First-principles data

| compound | space group | case | functional | remark | result | lab value |
|---|---|---|---|---|---|---|
| RuCo2Ni | P-6m2 | - | PBEsol | - | speed of sound (longitudinal, polycrystalline) 6.393 km/s; transverse acoustic velocity v_T in polycrystalline form 3.477 km/s; Debye temperature from elastic constants 515.4 K | - |
| HfZrS2Se2 | P21/m | sheet, 2 layers | LDA | doubtful: the k-points may have missed a band edge, or a crossing of bands | electron affinity (EA) 5.51 eV | - |
| TiNbMoAl | P4mm | (110) surface, 6.9-Å-thick slab | PBEsol | - | vacuum work function 4.65 eV | - |
| La2Sn2O7 pyrochlore | - | hydrogen substitutional on oxygen (next to 4 La), 1/28 substitution | PBE0 | - | computed energy gap between occupied and unoccupied states 0.000 eV | - |
| CuCNSe | R3m | - | r2SCAN | - | conduction-band effective mass 0.54 m0 | - |
| SrRu2O6 | P-31m | carbon substitutional on oxygen, 5.56% C doping | r2SCAN | - | a-axis length 5.210 Å; length of lattice vector c 5.310 Å; average nearest-neighbor distance at the 2-coordinate dopant site 1.824 Å; ΔV_atom/V_atom 1.989 % | - |
| Zr4PtIn2Ga | I4/mmm | - | HSE06 | - | formation energy -0.60 eV atom⁻¹ | - |
| IrCo5 | P-62m | (10-10) surface, 15.1-Å-thick slab | HSE06 | - | net spin moment 1.76 μB/atom | - |
| PtPd3 | P-6m2 | gold substitutional on platinum, 11.1% Au doping | HSE12s | - | density of states N(E) averaged over approximately E_F ± 0.4 eV 1.237 states/eV per atom | - |
| YAuBi2 | P4/mmm | neutral gold-on-bismuth antisite, 32-atom cell, chemical potentials of the pure elements | PBEsol | - | formation energy E_f -0.05 eV | - |
| MoNiAs | P-62m | P substituting for As (3-fold site), 1 in 9 | SG4 | doubtful: it includes the strain energy of another functional's geometry | energy of substitution -1.12 eV | - |
| AgSbF6 | Fm-3m | - | HSE06 | doubtful: it includes the strain energy of another functional's geometry | formation energy -2.14 eV atom⁻¹ | - |
| SnSb2Te4 | R-3m | Zn substituting for Sn, 1 in 4 | LDA+U | - | computed energy gap between occupied and unoccupied states 0.158 eV | - |
| Fe3Ni4 | Immm | (001) surface, 8.7-Å-thick slab | LDA | - | net spin moment 1.56 μB/atom | - |
| Mg2Ga5 | I4/mmm | neutral Mg vacancy, 28-atom cell | r2SCAN | - | average nearest-neighbor outward relaxation at the defect site -0.071 Å; maximum change in position of a host atom 0.154 Å | - |
| Ga4AlN5 | Imm2 | boron substitutional on gallium (site 2 of 2), 25% B doping | mBJ | - | computed width of the largest electronic gap close to E_F 3.764 eV; computed energy gap between occupied and unoccupied states 3.764 eV | Al0.2Ga0.8N (alloy, P63mc): optical gap = 3.88 eV (film, n-type, on sapphire, from transmission cut-off near 320 nm, nominal composition, optical transmission) |